Relaxed structures from a DFT study of Al on Si's site next to Al on Si's site in SiC (P63mc)

They can include metastable forms and reference structures, such as a clean host or a free molecule. Learned potentials proposed many of the starting structures, and made any amorphous part.

A periodic cell (Al2C80Si78, charge -2), relaxed in HSE06:
160
Lattice="-6.1558 10.6622 0 7.6948 -2.6655 -10.0772 -12.3116 -5.3311 0" pbc="T T T"
Si -6.152 -5.327 -10.075
Si -9.229 0.002 -10.076
Si 3.076 -0.012 -10.075
Si 4.613 2.659 -10.076
Al -3.078 5.325 -10.073
C -6.146 -5.314 -8.186
C -3.077 -5.33 -8.189
C -7.698 -2.669 -8.186
C -4.62 -2.661 -8.188
C -1.555 -2.667 -8.19
C 1.467 -2.625 -8.22
C 4.692 -2.622 -8.219
C -9.232 -0.001 -8.185
C -6.16 -0.008 -8.186
C -3.078 0 -8.188
C -0.004 0.01 -8.187
C 3.077 -0.004 -8.187
C -4.626 2.648 -8.189
C -10.754 2.666 -8.187
C -7.689 2.665 -8.189
C -1.53 2.654 -8.188
C 1.538 2.666 -8.187
C -6.153 5.33 -8.19
C -0.001 5.331 -8.185
C -3.078 5.243 -8.126
Si -4.615 -6.22 -7.56
Si -3.082 -3.552 -7.559
Si -6.154 -3.55 -7.556
Si 0.006 -3.545 -7.571
Si -7.698 -0.893 -7.557
Si -4.615 -0.887 -7.558
Si -1.538 -0.889 -7.562
Si 1.527 -0.904 -7.569
Si 4.628 -0.9 -7.569
Si -9.227 1.779 -7.56
Si -6.151 1.773 -7.562
Si -3.076 1.783 -7.563
Si -0.006 1.776 -7.561
Si 3.073 1.769 -7.56
Si -7.684 4.447 -7.564
Si -4.594 4.438 -7.557
Si -1.563 4.44 -7.556
Si 1.53 4.446 -7.561
Al -3.077 7.097 -7.552
Si -0.003 7.119 -7.568
C -7.694 -6.222 -5.666
C -9.236 -3.557 -5.665
C -6.155 -3.553 -5.662
C -3.079 -3.553 -5.664
C -10.771 -0.89 -5.663
C -7.695 -0.891 -5.663
C -4.616 -0.889 -5.663
C -1.539 -0.889 -5.665
C 1.537 -0.892 -5.664
C -12.311 1.778 -5.661
C -9.232 1.777 -5.663
C -6.156 1.775 -5.666
C -3.077 1.779 -5.664
C 0 1.774 -5.661
C -10.772 4.443 -5.665
C -7.694 4.442 -5.668
C -6.153 7.108 -5.665
C -4.626 4.435 -5.648
C -1.53 4.437 -5.647
C -3.077 7.114 -5.562
Si -6.161 -5.335 -5.043
Si -7.697 -2.669 -5.04
Si -4.616 -2.665 -5.027
Si -1.532 -2.669 -5.042
Si -9.235 -0.001 -5.041
Si -6.155 0.001 -5.039
Si -3.076 0.004 -5.04
Si 0.004 -0.005 -5.041
Si 3.077 -0.008 -5.046
Si -10.777 2.665 -5.041
Si -7.692 2.668 -5.043
Si -4.618 2.668 -5.036
Si -1.538 2.67 -5.038
Si 1.537 2.664 -5.042
Si -9.231 5.33 -5.043
Si -6.152 5.331 -5.041
Si -3.078 5.341 -5.038
Si -0.003 5.332 -5.041
Si -4.605 7.989 -5.028
Si -1.551 7.99 -5.028
C -9.234 -5.334 -3.152
C -10.775 -2.666 -3.151
C -7.7 -2.669 -3.159
C -9.235 -0.001 -3.153
C -6.157 0.004 -3.16
C -3.076 0.006 -3.159
C 0 -0.002 -3.151
C -7.693 2.668 -3.156
C -12.315 5.328 -3.16
C -9.228 5.33 -3.162
C -7.691 7.996 -3.158
C -4.617 -2.665 -3.142
C -12.31 0.003 -3.147
C -13.84 2.669 -3.133
C -10.77 2.668 -3.149
C -4.617 2.661 -3.146
C -1.539 2.666 -3.149
C -6.157 5.332 -3.147
C -3.078 5.32 -3.135
C -4.626 8.001 -3.132
Si -10.772 -4.445 -2.52
Si -7.692 -4.444 -2.52
Si -12.313 -1.775 -2.519
Si -9.234 -1.779 -2.517
Si -6.166 -1.771 -2.506
Si -3.067 -1.77 -2.505
Si -13.854 0.888 -2.516
Si -10.772 0.891 -2.518
Si -7.695 0.892 -2.521
Si -4.616 0.884 -2.513
Si -1.536 0.891 -2.518
Si -15.389 3.551 -2.515
Si -12.31 3.556 -2.51
Si -9.23 3.557 -2.518
Si -6.154 3.555 -2.518
Si -3.079 3.55 -2.512
Si -10.772 6.206 -2.511
Si -7.696 6.223 -2.518
Si -4.616 6.219 -2.515
Si -6.158 8.884 -2.508
C -6.233 -1.731 -0.657
C -10.773 6.124 -0.666
C -9.155 8.934 -0.655
C -10.768 -4.442 -0.625
C -12.313 -1.77 -0.624
C -9.252 -1.778 -0.624
C -13.856 0.881 -0.62
C -10.776 0.891 -0.624
C -7.708 0.906 -0.639
C -4.617 0.885 -0.624
C -1.52 0.911 -0.635
C -12.319 3.538 -0.618
C -9.225 3.545 -0.625
C -3.08 3.549 -0.617
C -15.384 3.553 -0.619
C -6.155 3.554 -0.623
C -13.847 6.219 -0.627
C -7.696 6.222 -0.624
C -4.617 6.218 -0.618
C -6.139 8.886 -0.616
Si -12.309 -5.328 0
Si -10.777 -2.663 -0.001
Si -7.69 -2.652 -0.007
Si -12.312 0.003 0
Si -9.233 0.002 -0.003
Si -6.177 -0.002 0
Si -3.055 0.001 0.001
Si -13.85 2.658 0.001
Si -10.77 2.669 -0.002
Si -7.698 2.664 0
Si -15.381 5.334 -0.002
Si -12.298 5.324 -0.007
Si -9.246 5.328 -0.007
Si -6.163 5.333 0
Si -7.699 8.012 -0.002

A periodic cell (Al2C80Si78, charge -1, net moment 1 μB), relaxed in HSE06:
160
Lattice="-6.1558 10.6622 0 7.6948 -2.6655 -10.0772 -12.3116 -5.3311 0" pbc="T T T"
Si -3.064 -5.33 -10.068
Si 0.007 -5.328 -10.075
Si -4.618 -2.673 -10.072
Si -1.536 -2.67 -10.074
Si -6.162 0.002 -10.072
Si -3.082 -0.003 -10.073
Si 0 0 -10.075
Si -7.686 2.676 -10.068
Si -4.618 2.67 -10.074
Si -1.538 2.663 -10.075
Si 1.543 2.665 -10.075
C -10.885 2.599 -8.281
C -6.228 -5.315 -8.226
C -2.993 -5.293 -8.216
C -7.696 -2.667 -8.19
C -4.615 -2.673 -8.185
C -1.529 -2.652 -8.186
C 1.538 -2.658 -8.19
C 4.591 -2.668 -8.193
C -9.254 -0.071 -8.226
C -6.16 0.004 -8.185
C -3.082 -0.004 -8.185
C -0.005 0 -8.186
C 3.064 0 -8.189
C -7.618 2.719 -8.216
C -4.598 2.667 -8.186
C -1.538 2.658 -8.186
C 1.532 2.654 -8.187
C -3.072 5.33 -8.189
C -0.013 5.309 -8.191
C -6.121 5.351 -8.187
Si -6.155 -3.567 -7.559
Si -3.061 -3.562 -7.564
Si 0.006 -3.547 -7.559
Si -7.704 -0.882 -7.559
Si -4.623 -0.893 -7.558
Si -1.54 -0.887 -7.558
Si 1.534 -0.886 -7.559
Si 4.609 -0.888 -7.562
Si -6.152 1.796 -7.564
Si -3.075 1.773 -7.558
Si 0 1.772 -7.558
Si 3.076 1.776 -7.559
Si -4.607 4.445 -7.559
Si -1.543 4.432 -7.558
Si 1.538 4.436 -7.561
Si -7.664 4.46 -7.57
Si -3.088 7.107 -7.559
Si -0.032 7.089 -7.56
Al -4.579 -6.208 -7.526
Al -9.204 1.804 -7.526
C -7.694 -6.221 -5.663
C -9.234 -3.555 -5.664
C -6.156 -3.561 -5.663
C -3.076 -3.559 -5.664
C -10.772 -0.888 -5.662
C -7.7 -0.886 -5.663
C -4.62 -0.891 -5.664
C -1.54 -0.889 -5.663
C 1.539 -0.888 -5.664
C -12.313 1.776 -5.661
C -6.157 1.78 -5.663
C -3.078 1.775 -5.663
C 0.001 1.777 -5.663
C -7.689 4.445 -5.662
C -4.614 4.443 -5.663
C -1.539 4.441 -5.664
C -6.153 7.11 -5.663
C -3.078 7.108 -5.665
C -9.236 1.783 -5.565
C -10.768 4.436 -5.565
Si -9.23 -5.332 -5.04
Si -6.145 -5.343 -5.026
Si -10.771 -2.663 -5.04
Si -7.693 -2.665 -5.044
Si -4.616 -2.672 -5.045
Si -1.542 -2.67 -5.044
Si -12.309 0.001 -5.039
Si -9.237 0.014 -5.026
Si -6.16 0.003 -5.045
Si -3.082 -0.003 -5.045
Si 0 0 -5.041
Si -13.848 2.666 -5.04
Si -10.768 2.668 -5.006
Si -7.703 2.668 -5.026
Si -4.621 2.665 -5.043
Si -1.539 2.665 -5.042
Si -9.236 5.321 -5.026
Si -6.158 5.329 -5.042
Si -3.076 5.331 -5.042
Si -4.615 7.997 -5.042
C -9.233 -5.33 -3.151
C -10.771 -2.666 -3.151
C -7.692 -2.665 -3.156
C -4.617 -2.668 -3.153
C -6.158 0.001 -3.153
C -3.083 -0.003 -3.158
C -0.001 -0.001 -3.154
C -4.617 2.666 -3.153
C -1.539 2.667 -3.156
C -6.153 5.332 -3.151
C -3.074 5.332 -3.156
C -7.696 7.994 -3.156
C -4.614 7.996 -3.155
C -12.311 -0.002 -3.147
C -9.235 -0.008 -3.136
C -13.852 2.666 -3.148
C -10.783 2.659 -3.114
C -7.686 2.672 -3.132
C -12.318 5.333 -3.136
C -9.224 5.334 -3.132
Si -10.771 -4.442 -2.518
Si -7.692 -4.438 -2.517
Si -12.309 -1.779 -2.516
Si -9.228 -1.778 -2.517
Si -6.155 -1.777 -2.523
Si -3.079 -1.78 -2.524
Si -13.849 0.889 -2.518
Si -10.772 0.884 -2.505
Si -7.697 0.89 -2.517
Si -4.619 0.889 -2.524
Si -1.545 0.889 -2.533
Si -15.389 3.556 -2.516
Si -12.314 3.555 -2.505
Si -9.235 3.552 -2.51
Si -6.154 3.556 -2.514
Si -3.08 3.556 -2.527
Si -10.771 6.216 -2.517
Si -7.691 6.218 -2.514
Si -4.615 6.217 -2.526
Si -6.157 8.879 -2.532
C -10.774 -4.444 -0.627
C -12.31 -1.782 -0.624
C -9.223 -1.777 -0.633
C -6.15 -1.774 -0.628
C -13.85 0.889 -0.622
C -10.774 0.882 -0.613
C -7.694 0.889 -0.622
C -4.619 0.89 -0.628
C -1.555 0.892 -0.65
C -15.391 3.557 -0.623
C -12.316 3.556 -0.612
C -9.235 3.552 -0.615
C -6.155 3.555 -0.62
C -3.084 3.557 -0.64
C -13.844 6.228 -0.633
C -10.77 6.22 -0.621
C -7.692 6.217 -0.62
C -4.616 6.213 -0.638
C -9.233 8.884 -0.628
C -6.159 8.869 -0.649
Si -6.156 0.002 -0.001
Si -3.081 0 -0.005
Si -0.015 -0.009 -0.037
Si -4.616 2.668 -0.001
Si -1.546 2.665 -0.006
Si -3.078 5.33 -0.004
Si -10.771 7.996 -0.001
Si -7.694 7.994 -0.002
Si -4.62 7.991 -0.005

A periodic cell (Al2C80Si78, net moment 2 μB), relaxed in HSE06:
160
Lattice="-6.1558 10.6622 0 7.6948 -2.6655 -10.0772 -12.3116 -5.3311 0" pbc="T T T"
Si -3.088 -5.335 -10.075
Si -0.014 -5.324 -10.076
Si -1.534 -2.658 -10.073
Si 4.614 -2.671 -10.074
Si 0.01 0.004 -10.074
Si 6.154 0.001 -10.076
Si -1.51 2.654 -10.071
Si 1.553 2.662 -10.076
Si 4.619 2.662 -10.076
Si 0.007 5.327 -10.076
Si 1.529 7.99 -10.075
Al -4.645 2.688 -10.048
Al -3.109 5.344 -10.046
C -6.157 -5.332 -8.19
C -3.079 -5.332 -8.189
C -7.694 -2.665 -8.189
C -4.616 -2.663 -8.191
C -1.537 -2.662 -8.188
C 1.538 -2.666 -8.187
C 4.613 -2.67 -8.186
C -9.232 0 -8.19
C -6.154 0.006 -8.189
C -3.077 0.006 -8.188
C 0.001 0.003 -8.188
C 3.078 -0.002 -8.189
C -10.775 2.663 -8.189
C -7.695 2.666 -8.191
C -1.539 2.668 -8.185
C 1.54 2.666 -8.188
C -6.157 5.333 -8.186
C -0.002 5.329 -8.186
C -4.618 2.676 -8.094
C -3.085 5.328 -8.092
Si -4.618 -6.222 -7.561
Si -6.154 -3.554 -7.562
Si -3.077 -3.552 -7.562
Si 0.002 -3.556 -7.556
Si -7.691 -0.886 -7.561
Si -4.615 -0.883 -7.561
Si -1.539 -0.885 -7.557
Si 1.539 -0.891 -7.557
Si 4.616 -0.892 -7.56
Si -9.231 1.777 -7.56
Si 0 1.779 -7.553
Si 3.079 1.776 -7.559
Si -7.691 4.441 -7.561
Si 1.539 4.444 -7.557
Si -0.003 7.104 -7.557
Si -6.148 1.785 -7.543
Si -3.084 1.786 -7.543
Si -4.614 4.442 -7.518
Si -1.547 4.446 -7.54
Si -3.08 7.099 -7.539
C -7.695 -6.219 -5.667
C -9.235 -3.556 -5.668
C -6.155 -3.553 -5.67
C -3.077 -3.554 -5.669
C -10.77 -0.888 -5.662
C -7.694 -0.888 -5.669
C -4.615 -0.885 -5.667
C -1.539 -0.889 -5.664
C 1.536 -0.889 -5.664
C -12.312 1.776 -5.662
C -9.232 1.777 -5.667
C -6.163 1.773 -5.65
C 0.002 1.776 -5.66
C -10.773 4.442 -5.669
C -7.689 4.439 -5.669
C -6.154 7.107 -5.662
C -3.069 1.776 -5.648
C -4.624 4.448 -5.627
C -1.53 4.438 -5.644
C -3.078 7.118 -5.647
Si -7.696 -2.665 -5.052
Si -9.226 5.327 -5.057
Si -6.157 -5.33 -5.048
Si -4.617 -2.662 -5.048
Si -1.536 -2.667 -5.045
Si -12.309 -0.001 -5.034
Si -9.231 0.001 -5.043
Si -6.156 0.002 -5.041
Si -3.076 0.003 -5.039
Si -0.001 -0.001 -5.04
Si 3.075 -0.002 -5.046
Si -10.771 2.665 -5.046
Si -7.694 2.664 -5.039
Si -4.618 2.666 -5.035
Si -1.536 2.665 -5.028
Si 1.54 2.665 -5.041
Si -6.156 5.332 -5.03
Si -3.077 5.334 -5.033
Si -4.617 7.998 -5.034
Si -1.54 7.998 -5.038
C -9.241 -5.335 -3.162
C -10.774 -2.666 -3.151
C -7.701 -2.662 -3.172
C -4.618 -2.66 -3.157
C -9.231 0.002 -3.153
C -6.154 0.004 -3.158
C -3.078 0.001 -3.155
C -0.003 -0.002 -3.15
C -13.851 2.666 -3.155
C -10.764 2.665 -3.161
C -7.691 2.666 -3.15
C -12.317 5.33 -3.158
C -9.215 5.322 -3.18
C -7.69 7.992 -3.16
C -12.307 0.003 -3.145
C -4.615 2.663 -3.144
C -1.536 2.665 -3.141
C -6.154 5.331 -3.143
C -3.073 5.332 -3.143
C -4.617 7.996 -3.147
Si -10.751 6.208 -2.553
Si -10.777 -4.443 -2.521
Si -7.712 -4.432 -2.526
Si -12.311 -1.775 -2.517
Si -9.236 -1.774 -2.523
Si -6.173 -1.77 -2.523
Si -3.066 -1.775 -2.523
Si -13.848 0.891 -2.517
Si -10.769 0.892 -2.52
Si -7.693 0.89 -2.52
Si -4.616 0.886 -2.519
Si -1.541 0.888 -2.517
Si -12.307 3.544 -2.524
Si -15.388 3.555 -2.522
Si -9.23 3.554 -2.526
Si -6.152 3.554 -2.517
Si -3.077 3.554 -2.516
Si -7.691 6.219 -2.523
Si -4.613 6.22 -2.517
Si -6.156 8.884 -2.518
C -6.251 -1.727 -0.666
C -12.299 3.478 -0.665
C -10.677 6.164 -0.718
C -13.946 6.276 -0.668
C -9.16 8.913 -0.663
C -10.795 -4.443 -0.627
C -12.316 -1.773 -0.624
C -9.263 -1.76 -0.63
C -13.852 0.885 -0.623
C -10.766 0.886 -0.626
C -7.7 0.903 -0.626
C -4.619 0.885 -0.625
C -1.541 0.893 -0.623
C -9.222 3.545 -0.63
C -15.386 3.557 -0.627
C -6.149 3.553 -0.623
C -3.078 3.553 -0.622
C -7.673 6.217 -0.628
C -4.609 6.22 -0.623
C -6.144 8.881 -0.624
Si -12.309 0.004 0
Si -6.164 0.003 0
Si -16.921 2.664 0
Si -13.847 2.668 0
Si -10.765 2.668 0
Si -4.614 2.661 0
Si -15.401 5.336 -0.003

A periodic cell (Al2C80Si78, charge -1, net moment 1 μB), relaxed in HSE06:
160
Lattice="-6.1558 10.6622 0 7.6948 -2.6655 -10.0772 -12.3116 -5.3311 0" pbc="T T T"
Al -4.657 2.699 -10.056
Al -3.123 5.35 -10.052
C -6.159 -5.331 -8.19
C -3.082 -5.33 -8.191
C -7.694 -2.665 -8.19
C -4.617 -2.662 -8.191
C -1.539 -2.662 -8.189
C 1.537 -2.668 -8.189
C 4.612 -2.671 -8.187
C -9.231 0.001 -8.191
C -6.153 0.007 -8.191
C -3.076 0.007 -8.189
C 0.002 0.002 -8.188
C 3.077 -0.003 -8.19
C -10.776 2.664 -8.19
C -7.695 2.668 -8.194
C -1.535 2.666 -8.186
C 1.542 2.665 -8.189
C -6.158 5.334 -8.19
C -0.001 5.328 -8.188
C -4.615 2.676 -8.093
C -3.084 5.326 -8.09
Si -4.618 -6.22 -7.562
Si -6.155 -3.553 -7.561
Si -3.077 -3.552 -7.563
Si 0 -3.558 -7.561
Si -7.69 -0.883 -7.562
Si -4.615 -0.881 -7.562
Si -1.541 -0.885 -7.561
Si 1.537 -0.894 -7.56
Si 4.615 -0.894 -7.561
Si -9.23 1.78 -7.564
Si -0.001 1.779 -7.556
Si 3.078 1.775 -7.56
Si -7.69 4.444 -7.566
Si 1.539 4.444 -7.56
Si -0.003 7.104 -7.559
Si -6.147 1.789 -7.547
Si -3.085 1.788 -7.547
Si -4.617 4.444 -7.524
Si -1.549 4.446 -7.545
Si -3.083 7.096 -7.543
C -7.695 -6.219 -5.666
C -9.235 -3.555 -5.668
C -6.156 -3.552 -5.669
C -3.077 -3.553 -5.67
C -10.77 -0.888 -5.663
C -7.694 -0.887 -5.67
C -4.616 -0.885 -5.667
C -1.539 -0.889 -5.665
C 1.537 -0.889 -5.665
C -12.312 1.776 -5.663
C -9.233 1.777 -5.668
C -6.163 1.773 -5.652
C 0.003 1.776 -5.661
C -10.773 4.443 -5.669
C -7.689 4.439 -5.672
C -6.154 7.107 -5.663
C -3.068 1.775 -5.649
C -4.624 4.448 -5.628
C -1.53 4.437 -5.645
C -3.078 7.118 -5.647
Si -9.224 5.326 -5.058
Si -6.157 -5.329 -5.043
Si -7.697 -2.663 -5.047
Si -4.617 -2.662 -5.043
Si -1.536 -2.668 -5.045
Si -12.31 -0.001 -5.034
Si -9.231 0.001 -5.042
Si -6.157 0.002 -5.039
Si -3.076 0.002 -5.038
Si -0.001 -0.001 -5.04
Si 3.075 -0.001 -5.043
Si -10.77 2.665 -5.046
Si -7.693 2.665 -5.04
Si -4.617 2.665 -5.037
Si -1.535 2.664 -5.029
Si 1.54 2.665 -5.04
Si -6.155 5.331 -5.032
Si -3.077 5.333 -5.036
Si -4.617 7.997 -5.035
Si -1.54 7.999 -5.037
C -9.239 -5.332 -3.161
C -10.775 -2.665 -3.151
C -7.703 -2.661 -3.171
C -4.619 -2.661 -3.155
C -9.232 0.003 -3.153
C -6.155 0.001 -3.157
C -3.078 -0.002 -3.154
C -0.003 -0.002 -3.151
C -13.849 2.667 -3.154
C -10.764 2.666 -3.162
C -7.69 2.665 -3.152
C -12.317 5.332 -3.156
C -9.213 5.322 -3.183
C -7.689 7.991 -3.16
C -12.307 0.003 -3.145
C -4.614 2.661 -3.145
C -1.537 2.664 -3.142
C -6.152 5.33 -3.144
C -3.072 5.331 -3.144
C -4.616 7.997 -3.147
Si -10.745 6.205 -2.554
Si -10.777 -4.443 -2.519
Si -7.708 -4.429 -2.516
Si -12.312 -1.775 -2.516
Si -9.236 -1.775 -2.518
Si -6.173 -1.774 -2.514
Si -3.068 -1.781 -2.519
Si -13.848 0.892 -2.516
Si -10.768 0.893 -2.518
Si -7.692 0.889 -2.519
Si -4.618 0.882 -2.518
Si -1.543 0.885 -2.516
Si -12.303 3.549 -2.52
Si -15.386 3.558 -2.521
Si -9.227 3.554 -2.527
Si -6.152 3.552 -2.519
Si -3.078 3.553 -2.517
Si -7.689 6.217 -2.524
Si -4.612 6.219 -2.518
Si -6.155 8.882 -2.518
C -6.249 -1.735 -0.66
C -12.294 3.488 -0.661
C -10.665 6.159 -0.716
C -13.938 6.278 -0.662
C -9.163 8.903 -0.659
C -10.799 -4.441 -0.625
C -12.323 -1.772 -0.623
C -9.269 -1.758 -0.625
C -13.853 0.888 -0.623
C -10.768 0.889 -0.624
C -7.702 0.903 -0.625
C -4.623 0.88 -0.624
C -1.547 0.892 -0.622
C -9.22 3.543 -0.631
C -15.384 3.562 -0.627
C -6.149 3.552 -0.623
C -3.082 3.552 -0.622
C -7.668 6.216 -0.629
C -4.607 6.221 -0.624
C -6.142 8.882 -0.623
Si -10.786 -2.661 -0.004
Si -7.727 -2.648 -0.016
Si -12.311 0.007 -0.003
Si -9.238 0.006 -0.003
Si -6.174 -0.007 -0.009
Si -3.084 -0.012 -0.002
Si -0.01 -0.002 -0.002
Si -16.917 2.669 -0.003
Si -13.842 2.676 -0.005
Si -10.771 2.669 -0.006
Si -7.69 2.665 -0.001
Si -4.617 2.657 -0.002
Si -1.544 2.667 -0.001
Si -9.202 5.318 -0.001
Si -6.142 5.328 -0.002
Si -3.075 5.33 -0.001
Si -15.398 5.351 -0.012
Si -7.688 7.996 -0.004

A periodic cell (Al2C80Si78, charge -2), relaxed in HSE06:
160
Lattice="-6.1558 10.6622 0 7.6948 -2.6655 -10.0772 -12.3116 -5.3311 0" pbc="T T T"
Si -3.068 -5.333 -10.061
Si 0.004 -5.329 -10.074
Si -4.619 -2.674 -10.071
Si -1.538 -2.671 -10.074
Si -6.163 0.002 -10.071
Si -3.082 -0.003 -10.074
Si 6.144 0.001 -10.068
Si -7.69 2.675 -10.061
Si -4.618 2.669 -10.074
Si -1.536 2.665 -10.076
Si 1.543 2.665 -10.076
Si 0.008 5.332 -10.074
Si 3.075 5.32 -10.067
Si 1.525 7.988 -10.059
C -6.233 -5.287 -8.219
C -3.001 -5.291 -8.213
C -7.693 -2.665 -8.189
C -4.618 -2.67 -8.185
C -1.532 -2.652 -8.186
C 1.537 -2.66 -8.19
C 4.598 -2.666 -8.19
C -9.232 -0.089 -8.218
C -6.159 0.001 -8.185
C -3.081 -0.003 -8.185
C -0.007 -0.001 -8.187
C 3.06 -0.001 -8.19
C -10.85 2.62 -8.25
C -7.62 2.711 -8.213
C -4.598 2.666 -8.186
C -1.537 2.659 -8.187
C 1.53 2.651 -8.188
C -6.126 5.348 -8.187
C -3.07 5.332 -8.189
C -0.008 5.314 -8.189
Al -4.623 -6.232 -7.561
Si -6.169 -3.568 -7.569
Si -3.067 -3.568 -7.567
Si 0.004 -3.549 -7.561
Si -7.713 -0.893 -7.569
Si -4.625 -0.894 -7.561
Si -1.541 -0.888 -7.559
Si 1.535 -0.885 -7.561
Si 4.617 -0.878 -7.57
Al -9.246 1.777 -7.561
Si -6.16 1.793 -7.568
Si -3.075 1.775 -7.56
Si 0.001 1.773 -7.56
Si 3.079 1.777 -7.564
Si -4.608 4.445 -7.562
Si -1.533 4.439 -7.562
Si 1.551 4.438 -7.57
Si -7.679 4.451 -7.575
Si -3.078 7.113 -7.563
Si 0.01 7.113 -7.579
C -7.695 -6.218 -5.665
C -9.234 -3.555 -5.665
C -6.157 -3.558 -5.664
C -3.077 -3.557 -5.664
C -10.771 -0.89 -5.664
C -7.699 -0.889 -5.664
C -4.619 -0.89 -5.664
C -1.539 -0.889 -5.663
C 1.539 -0.888 -5.664
C -12.31 1.777 -5.665
C -6.157 1.779 -5.665
C -3.077 1.776 -5.664
C 0.001 1.776 -5.664
C -7.692 4.443 -5.664
C -4.614 4.443 -5.665
C -1.538 4.441 -5.666
C -6.154 7.109 -5.664
C -3.078 7.109 -5.667
C -9.236 1.778 -5.571
C -10.772 4.439 -5.57
Si -9.228 -5.332 -5.041
Si -6.141 -5.342 -5.033
Si -10.77 -2.661 -5.04
Si -7.691 -2.664 -5.046
Si -4.618 -2.673 -5.048
Si -1.543 -2.671 -5.044
Si -12.306 0.006 -5.046
Si -9.235 0.017 -5.033
Si -6.162 0.002 -5.049
Si -3.081 -0.003 -5.043
Si 0 0 -5.038
Si -13.842 2.666 -5.047
Si -10.763 2.671 -5.02
Si -7.71 2.662 -5.036
Si -4.622 2.664 -5.045
Si -1.538 2.667 -5.042
Si -9.244 5.319 -5.036
Si -6.162 5.327 -5.045
Si -3.075 5.332 -5.046
Si -4.615 7.996 -5.042
C -9.234 -5.33 -3.151
C -10.772 -2.668 -3.15
C -7.694 -2.665 -3.155
C -4.616 -2.667 -3.153
C -12.311 -0.002 -3.15
C -6.157 0 -3.154
C -3.081 -0.002 -3.157
C -0.001 -0.001 -3.153
C -13.851 2.667 -3.15
C -4.617 2.666 -3.156
C -1.539 2.667 -3.157
C -6.154 5.331 -3.154
C -3.074 5.332 -3.159
C -7.695 7.995 -3.155
C -4.614 7.996 -3.156
C -9.235 -0.01 -3.137
C -10.782 2.659 -3.118
C -7.687 2.671 -3.136
C -12.32 5.335 -3.137
C -9.224 5.334 -3.136
Si -10.773 -4.444 -2.509
Si -7.693 -4.439 -2.516
Si -12.31 -1.779 -2.514
Si -9.23 -1.778 -2.516
Si -6.156 -1.778 -2.523
Si -3.077 -1.779 -2.521
Si -13.848 0.889 -2.52
Si -10.772 0.885 -2.509
Si -7.698 0.89 -2.519
Si -4.619 0.889 -2.523
Si -1.542 0.89 -2.521
Si -15.389 3.555 -2.514
Si -12.313 3.555 -2.509
Si -9.236 3.552 -2.514
Si -6.156 3.555 -2.516
Si -3.08 3.556 -2.526
Si -10.772 6.216 -2.519
Si -7.692 6.218 -2.515
Si -4.615 6.217 -2.525
Si -6.155 8.881 -2.52
C -10.775 -4.445 -0.623
C -12.312 -1.781 -0.623
C -9.224 -1.777 -0.633
C -6.15 -1.774 -0.628
C -13.85 0.888 -0.624
C -10.774 0.883 -0.614
C -7.695 0.889 -0.623
C -4.619 0.89 -0.629
C -1.549 0.893 -0.643
C -15.391 3.555 -0.623
C -12.316 3.555 -0.614
C -9.236 3.552 -0.617
C -6.157 3.554 -0.623
C -3.086 3.558 -0.643
C -13.844 6.227 -0.633
C -10.769 6.22 -0.622
C -7.692 6.217 -0.622
C -4.616 6.211 -0.642
C -9.231 8.885 -0.627
C -6.155 8.874 -0.643
Si -6.155 0.002 -0.001
Si -3.074 0.004 0.001
Si -7.696 2.665 0.001
Si -4.616 2.668 -0.001
Si -3.081 5.329 0
Si -10.768 7.998 -0.001
